Computed values

formula  system  method  remark  result
interstitial H near the SiO2 interfaces with the +c and −c polar faces of 4H-SiC (interface model 3)  d = 2.4 Å into a-SiO2, interface 2 (4H-SiC C face, (000-1)), 1O bonded at charge +1, 1O bonded at charge -1  TASK  one site in one model; one charge is only metastable; includes a wider rearrangement of the stack; its rebonding leaves an atom further out short of a bond; involves a charge that breaks a bond of the interface's own; the H stays a proton, with its electrons on the stack's own atoms; its depth differs with its charge; the same calculation in HSE06 missed its lab check  thermodynamic transition level ε(+1/0) relative to the 4H-SiC valence band maximum -0.33 eV
missing Si atom near the Al2O3/4H-SiC(0001) interface  Si-terminated (0001) 4H-SiC/Al2O3 interface 1, site 3.3 Å from it on the 4H-SiC side, bonded to 4 C  TASK  one site in one model; a metastable level in HSE06; the defect moves or rebonds away from this site; the same calculation in HSE06 missed its lab check  thermodynamic transition level ε(+1/0) relative to the 4H-SiC valence band maximum 1.86 eV; thermodynamic transition level ε(0/-1) relative to the 4H-SiC valence band maximum 1.15 eV